DFT results

| formula | space group | system | functional | remark | result |
|---|---|---|---|---|---|
| La$_2$Ru$_2$CGe$_2$ | No. 12 | substitutional calcium on the lanthanum site (CaLa), 1/8 substitution | DFT-HSE06 | - | N(E) within ~0.4 eV of E$_F$ 0.354 states/eV per atom |
| UAsTe | No. 129 | substitutional phosphorus on the tellurium site (PTe), 1/8 substitution | DFT-HSE06 | doubtful: the cells may be in different spin or electronic states, so their differences needn't come from the stated change | N(E) within ~0.4 eV of E$_F$ 0.313 states/eV per atom; degree of spin polarisation around E$_F$ 45.20 %; total magnetic moment per cell 18.47 μ_B; largest local magnetic moment (spin contribution) 2.543 μ_B |
| Zr2TiSn | P4/mmm | neutral Ti-on-Sn antisite, 32-atom cell | DFT-HSE06 | - | N(E) within ~0.4 eV of E$_F$ 0.862 states/eV per atom |
| ZrTa$_4$C$_3$ | No. 194 | substitutional germanium on the carbon site (GeC) (site 1 of 2), Ge doping level: 5.56% | DFT-HSE06 | - | N(E) within ~0.4 eV of E$_F$ 0.350 states/eV per atom |